crystal & space group & method & remark & formation energy [eV/atom] & measured \\
\hline
HfPd$_{2}$Te$_{6}$ & R-3, #148 & PET-OMAD-S (machine-learned potential) & - & -0.38 & - \\
diniobium carbide & P-3m1, #164 & MS1 & - & -0.51 & Nb2C (cph metal sublattice): formation enthalpy -195 kJ/mol (298 K) \\
LaRuSn$_{3}$ & I4mm, #107 & r2SCAN & - & -0.53 & - \\
Mg$_{3}$HfZr$_{2}$Ir$_{3}$In$_{3}$ & Imm2, #44 & r2SCAN & - & -0.56 & - \\
Sr$_{2}$Lu$_{2}$Cu$_{2}$SeS$_{5}$ & Cm, #8 & r2SCAN & - & -1.92 & - \\
AuCuGa$_{2}$Se$_{4}$ & I-42m, #121 & r²SCAN+SOC & - & -0.45 & - \\
Ba$_{6}$In$_{2}$ON & Fm-3m, #225 & PBEsol & - & -0.87 & - \\
MgScCo3Ni & R3m & OFR2 & doubtful: it includes the strain energy of another functional's geometry & -0.26 & - \\
RuGe2 & I4/mcm & PBEsol & - & -0.20 & - \\
Hf$_{3}$NiN & Cmcm, #63 & PET-OMat-S (machine-learned potential) & - & -1.03 & - \\
TiSnS$_{2}$Te$_{2}$ & P3m1, #156 & HSE06+D3(BJ) & - & -0.71 & - \\
NiAgSn & I4/mmm, #139 & r²SCAN+rVV10 & - & 0.05 & - \\
TaWSe$_{2}$Te$_{2}$ & P-6m2, #187 & vdW-DF-cx & doubtful: it includes the strain energy of another functional's geometry & -0.36 & - \\
cobaltite (cobalt sulfarsenide) & - & PBEsol & - & -0.58 & - \\
SrLiSi & P6$_{3}$/mmc, #194 & PBEsol & - & -0.23 & - \\
IrRhIn2 & Fm-3m & HSE06 & doubtful: it includes the strain energy of another functional's geometry & -0.44 & - \\
NiZn$_{2}$Si & I4/mmm, #139 & PBEsol & - & -0.10 & - \\
Ca2CuNiIn4 & Amm2 & r2SCAN & - & -0.42 & - \\
Pd$_{9}$Al$_{2}$Cd & P-3m1, #164 & HSE06 & - & -0.61 & - \\
Na$_{2}$AlI$_{3}$ & Immm, #71 & PET-MAD-S 1.6 (machine-learned potential) & - & -1.06 & - \\
Sn$_{2}$HgZn$_{3}$Te$_{6}$ & P3m1, #156 & PBEsol & - & -0.20 & - \\
AlSbF$_{6}$ & C2/m, #12 & SevenNet-0 (machine-learned potential) & - & -2.87 & - \\
IrAl$_{3}$ & Pm-3n, #223 & TM & - & -0.58 & - \\
LiLuTe$_{2}$ & P3m1, #156 & PET-OMat-S (machine-learned potential) & - & -1.25 & - \\
Ba$_{2}$AuSb & Fm-3m, #225 & HSE06 & - & -1.04 & - \\
Ti$_{3}$Mg$_{5}$ & Pmmm, #47 & TM & - & 0.16 & - \\
BaCa$_{2}$LaNi & P4/mmm, #123 & r2SCAN & - & -0.06 & - \\
CsNaIn$_{2}$O$_{2}$ & Cm, #8 & MACE-MPA-0 (machine-learned potential) & - & -1.07 & - \\
NbAgCo$_{3}$Ni & R3m, #160 & BEEF-vdW & doubtful & 0.01 & - \\
CsRbGeBr4 & I4mm & PBEsol & - & -1.42 & - \\
Pt2CuAl & P4/mmm & r2SCAN & - & -0.75 & - \\
O8 Pd1 Pt1 Ru2 & Immm, orthorhombic & OFR2 & - & -0.89 & - \\